HSE06 ΔSCF on r²SCAN+rVV10 geometries run on hydroxylated monoclinic (-111) HfO2 with surface densities of 2.3 × 10¹⁴ cm⁻² terminal OH, 2.3 × 10¹⁴ cm⁻² bridging OH and 2.3 × 10¹⁴ cm⁻² H2O, C atom (in C4H12NSi; bonded to 2 H, N and C; C-N 1.50 Å, C-C 1.53 Å) of the adsorbed product of the step O-H* + SiH2(NEt2)2 → O-SiH2(NEt2)* + HNEt2, adsorbed at an areal density of 0.76/nm² (remark: its lab check passed, but had no case like this; the product may have lower forms) finished: C 1s core-level binding energy (CLBE, from the surface's pre-adsorption vacuum level, aligned to one measured peak) = 290.28 eV
PBEsol ΔSCF on r²SCAN+rVV10 geometries run on NH2/NH-terminated β-Si3N4(0001) with 6.0 NH2 nm⁻² and 6.0 NH nm⁻², C atom (in a molecule with no bond to the surface; bonded to 3 H and C; one of 4 alike) of intact adsorbed Hf(NEtMe)4, adsorbed at an areal density of 0.67/nm² (remark: its lab check passed, but had no case like this) finished: C 1s core-level binding energy (CLBE, from the surface's pre-adsorption vacuum level, aligned to one measured peak) = 289.61 eV
r²SCAN ΔSCF on r²SCAN+rVV10 geometries run on (101) surface of α-cristobalite SiO2 bearing 2.4 trimethylsiloxy and 2.4 OH groups per square nanometer, C atom (in a molecule with no bond to the surface; bonded to 3 H and O; C-O 1.41 Å) of intact adsorbed Hf(OMe)4, adsorbed at an areal density of 0.61/nm² (remark: its lab check passed, but had no case like this; one of several forms of this termination) finished: C 1s core-level binding energy (CLBE, from the surface's pre-adsorption vacuum level, aligned to one measured peak) = 290.60 eV
r²SCAN ΔSCF on r²SCAN+rVV10 geometries run on clean W(110), C atom (in C12H30MoN4; bonded to 3 H and C; one of 6 alike) of reacted Mo(NtBu)2(NMe2)2 (split into C10H24MoN3 (on W) and C2H6N (on W)), adsorbed at an areal density of 0.67/nm² (remark: its lab check passed, but had no case like this; other products may be lower) finished: C 1s core-level binding energy relative to E_F (calibrated against one experimental peak) = 284.32 eV